4H-SiC (space group P63mc), Cu on C's site, 4H polytype, quasi-cubic (k) C site, charge +3, Cu relaxed off the site, no free-carrier scattering, 1e20 defects/cm³, averaged over directions
functional: r2SCAN + T-matrix and Boltzmann transport
remark: this method missed its lab check on dopants that give free carriers; the defect's scattering is probably a little low; may not be converged in the phonon mesh
k_L (T = 300 K, boundary scattering length 20 nm): 22.8 W/(m K)
k_L (T = 300 K, boundary scattering length 100 nm): 45.4 W/(m K)
k_L (T = 300 K, boundary scattering length 1000 nm): 73.1 W/(m K)

bare Mo(110), one impact of a neutral 15 eV Ar atom, incident along the normal, aimed at a point 0.1 Å from the highest Mo atom, on a line that passes 0.10 Å from Mo at the top and 1.47 Å from Mo 2.1 Å below the top, slab at 0 K
functional: PBEsol molecular dynamics
remark: not checked against measurements; one trajectory, not a mean
maximum Ar penetration depth (measured from the highest target atom, negative above it): -1.53 Å
greatest recoil energy of any of the slab's atoms: 8.93 eV

a-Ga₂O₃, Ga atom (neighbours O at 1.84, 1.86, 1.89 and 1.90 Å; nearest metal Ga at 3.18 Å), defect-free quenched configuration #3
functional: HSE06 ΔSCF on r2SCAN geometries
remark: not checked against measurements; a learned potential made the glass
XPS chemical shift ΔE_b of the Ga 2p level relative to its mean in the defect-free film: 0.03 eV

monoclinic HfZrO₄ (space group #7), point defect Cu_Hf, spin state with total moment 3 μB for defect charge 0 and 2 μB for defect charge -1
functional: HISS
remark: the same atoms are lower as another defect; the spin is unsure; a lower electronic state was found; a real capture probably passes through an excited state; the host also self-traps holes; such barriers missed their lab check, and real ones can be far lower
Marcus barrier for valence-band hole capture by the -1 charge state: 0.02 eV

Ru(0001)-(2×2) with 0.25 ML of O in hcp sites, surface Ru atom (bonded to 9 Ru, and to N of the adsorbate; 1.2 Å below the adsorbate-free surface's top heavy atom) beside the adsorbed product of the step NH3 → NH2* + H* (NH3 dissociates at a bond to H), θ = 0.99 nm⁻²
functional: r2SCAN on r2SCAN+rVV10 geometries
remark: the product may have lower forms
ground-state q_Bader(Ru): 0.18 e
final-state Bader charge of Ru, including the core-hole charge: -0.14 e

Zn(C2H5)(acac) adsorbed on Rh(111), acac: acetylacetonate
functional: detailed balance with unit sticking on optB88-vdW//rev-vdW-DF2
remark: the same calculation in rev-vdW-DF2 missed its lab check on binding energies
log10(k_des/s⁻¹) at 200 °C: -5.3
log10(k_des/s⁻¹) at 300 °C: -0.9
log10(k_des/s⁻¹) at 400 °C: 2.2

gas-phase reaction between MoO₂Cl₂ and NH₃ yielding the addition product Mo(NH₂O)(OH)Cl₂
functional: CCSD(T)//ωB97X-D3(BJ)
remark: not checked against measurements; a large T1 diagnostic; its basis overbinds saddles with such heavy atoms, so the barrier is probably too low
transition-state enthalpy relative to the separated reactants at 298 K for the triplet pathway: 348.7 kJ mol⁻¹

fluorine substituting for oxygen in amorphous indium gallium oxide with In:Ga = 1:5, O site, originally CN = 3 with r(O–Ga) = 1.85, 1.87, 1.95 Å
functional: DD-PBE0
remark: a learned potential made the glass; not checked against measurements; one site in one model; may include the glass's own relaxation; the ion has left its site, so it's more like an interstitial near a neutral vacancy
(+/-) transition level below the conduction band: 0.10 eV

low quartz (SiO₂), (Ga_Si + C_Si) complex, charge 0, spin 1/2, about C1 symmetry, nucleus: C with 3 O at 1.23 to 1.31 Å, part of the defect, 2.56 Å from the atom with the most spin
functional: HSE
¹³C Fermi contact term a: -0.01 MHz
dipolar part of the ¹³C hyperfine interaction, (A∥ − A_iso)/2: 0.96 MHz
N↑ − N↓ in the atom's Voronoi cell: -0.001 electrons

β-Si₃N₄, point defect Ir_Si, ground-state configuration in each charge state
functional: HSE
remark: the supercell may bias an open shell's anisotropy; not checked against measurements
(+1/0) charge transition level above the VBM at -1.5% hydrostatic volume change: 1.616 eV
(+1/0) charge transition level above the VBM at +1.5% hydrostatic volume change: 1.595 eV
CTL (+1/0) referenced to the valence band edge, -2% in-plane biaxial strain on (001): 1.709 eV
CTL (+1/0) referenced to the valence band edge, +2% in-plane biaxial strain on (001): 1.526 eV
thermodynamic transition level (+1/0) relative to the valence band maximum, uniaxial stress along [100] giving -1% strain, energetically preferred orientation: 1.592 eV
thermodynamic transition level (+1/0) relative to the valence band maximum, uniaxial stress along [100] giving +1% strain, energetically preferred orientation: 1.520 eV

non-crystalline Al₂O₃ on top of a single MoS₂ monolayer, O atom (bonded to 1 H at 0.95 Å and 1 Al at 1.72 Å with an angle of 125°; 0.9 Å into the amorphous Al2O3 from the interface) in a stack
functional: HSE06 on HSE06+D3(BJ) geometries
remark: one small model of the interface
oxygen partial atomic charge (IAO scheme, ground state): -0.86 e

monoclinic InGaZnO₄ (space group #10), (Oᵢ + Al_Zn) complex, Ga and Zn ordered in rows, charge +1, C1 symmetry, local vibrational mode: the 2nd highest of 4, an asymmetric Ga-O-Al stretch
functional: r²SCAN
remark: may lie within the host's longitudinal optical band
mode kinetic energy fraction on the defect O: 0.38
fractional contribution to the mode's kinetic energy from the larger contributor of 2 oxygen atoms 1.82 Å from the defect's aluminum: 0.28
mode kinetic energy fraction on the defect Al: 0.07
fractional contribution to the mode's kinetic energy from the smaller contributor of 2 oxygen atoms 1.82 Å from the defect's aluminum: 0.05
modal KE fraction (O neighbour, 1.86 Å from defect Al): 0.02
fraction of the mode's kinetic energy on a Ga atom 1.87 Å from the defect's O atom: 0.02

V_O with added S near the a-HfO₂/a-InGaZn₄O₇ interface, 0.6 Å deep in a-InGaZn₄O₇, measured from interface 1
functional: HSE
remark: one site in one model; not checked against measurements
energy released on binding a free S atom, with the defect in charge state +1 both before and after: 3.25 eV
energy released on binding a free S atom, with the defect in charge state 0 both before and after: 4.78 eV

amorphous Al₂O₃ surface with an F coverage of 7.2 nm⁻², reaction Al* + 3 F* + Ga(NMe2)3(g) → Al vacancy + AlF2(NMe2)(g) + GaF(NMe2)2(g) at a top Al atom (originally bonded to 2 O and 2 F), 1.11 nm^2 surface supercell
functional: ωB97M-V//r2SCAN+rVV10
remark: r2SCAN+rVV10 missed its lab check on which materials etch; one patch of a glass that a learned potential made; the surface is metastable, as it has a lower form
energy change of the overall reaction per etched atom: 3.32 eV

electron-attachment-induced cleavage of vapor-phase LaCl₂(NCO) into neutral LaCl(NCO) and the atomic chlorine anion
functional: B2GP-PLYP-D3(BJ)//ωB97X-D3(BJ)
remark: not checked against measurements
thermodynamic energy threshold E_thr at 0 K: 1.76 eV

bare RuAl(110), surface Ru atom (bonded to 6 Al and 4 Ru, and to 2 C and Co of the adsorbate; 0.3 Å above the adsorbate-free surface's top heavy atom; one of 2 alike) beside intact adsorbed CoCp2, coverage 1.00 per nm²
functional: RPBE ΔSCF on r2SCAN+rVV10 geometries
remark: its lab check passed, but had no case like this; partly dissociated, with a bond stretched by over 18%; at best metastable, as a reacted form is lower
ΔBE(Ru 3d5/2) vs. the substrate peak: 0.43 eV

Ca-doped polar orthorhombic ZrO₂ (Pca2₁) with Ca on 3.12% of cation sites and charge-compensating vacancies on 1.56% of O sites, (001) film, -3% epitaxial strain, one Zr₃₁CaO₆₃ SQS supercell
functional: r²SCAN
remark: not checked against measurements
lattice parameter a: 5.129 Å
b: 4.924 Å
c: 5.222 Å

one Se adatom on unsupported puckered single-layer SnSe
functional: r2SCAN+rVV10
remark: one charge is never the lowest in HSE06 (negative U); such values missed their lab check
(0/-) acceptor level above the valence band: 0.94 eV
(0/-) acceptor level below the conduction band: 0.44 eV
vacuum-referenced (0/-1) charge transition level: -3.71 eV
(-/2-) double acceptor level above the valence band: 0.95 eV
(-/2-) double acceptor level below the conduction band: 0.44 eV
vacuum-referenced (-1/-2) charge transition level: -3.70 eV

scission of surface-bound CC(O)C(O)O into surface-bound CCO and CO₂ on Cu(111)
functional: optB88-vdW//rev-vdW-DF2
remark: the same calculation in rev-vdW-DF2 missed its lab check
E_a from the adsorbed reactant: 0.09 eV

orthorhombic SrPdTl₂ (space group #63), at the r2SCAN equilibrium geometry, lattice constants ordered a < c < b
functional: GGA-PBEsol
specific Sharvin conductance, (111) plane: 0.507 ×10¹⁵ S/m²

Al-doped tetragonal HfO₂ (P42/nmc, 12.5% cation substitution, 3.12% of O sites vacant for charge compensation) with dopants sequentially filling adjacent cation planes perpendicular to the b axis of the polar phase, Hf₂₈Al₄O₆₂ supercell, cell shape and volume relaxed to zero stress
functional: HSE06 on r2SCAN+rVV10 geometries
remark: not checked against measurements
calculated electronic band gap (counting any defect levels): 5.88 eV

isolated neutral V–Pb diatomic system, lowest-energy spin-unrestricted solution found
functional: scalar-relativistic MP2
remark: unlike r2SCAN's
N↑ − N↓ at 2 Å separation: 1
N↑ − N↓ at 2.2 Å separation: 7
N↑ − N↓ at 2.4 Å separation: 7

an O vacancy near the interface of Hf0.5Zr0.5O2/SiO2 on Si(001), 0.1 Å into the amorphous Hf0.5Zr0.5O2 from interface 3, the second interface of SiO2 with Hf0.5Zr0.5O2, at a site bonded to 1 Si + 1 Zr
functional: HISS
remark: one site in one model; shallow levels aren't counted
defect charge stable across the Si bandgap: 0.00 e

polar orthorhombic (Pca21) HfO₂, (111) film with ε_xx = ε_yy = -3% in the film plane, monodomain, index 1 for the long axis, index 3 for the polarization direction relative to fluorite
functional: r2SCAN+rVV10
remark: not checked against measurements
piezoelectric coefficient e33: -2.07 C/m2
piezoelectric coefficient e31: -1.11 C/m2
piezoelectric coefficient e32: -1.65 C/m2
piezoelectric coefficient e15: -0.10 C/m2
piezoelectric coefficient e24: 0.73 C/m2